Simulation summary

According to DFT-PBEsol, a sheet of SnTiO3 (on the lattice of SnHfO3) has an EA of 3.45 eV.